Calculated properties

We ran PBE0@PBE on a 2D sheet of SrFI and found that its calculated E$_{gap}$ is 6.5 eV.

We ran HSEsol on hexagonal Zn$_{3}$SSe$_{2}$ [P6$_{3}$mc, no. 186] and found that its calculated E$_{gap}$ is 2.3 eV.

We ran r2SCAN+rVV10 on monoclinic Mo$_{2}$SSe$_{3}$ [Cm, no. 8] and found that its calculated E$_{gap}$ is 0.8 eV.

When monoclinic NbMo [P2/m, no. 10] is calculated with DFT (PBEsol), the calculated E$_{gap}$ is 0.0 eV.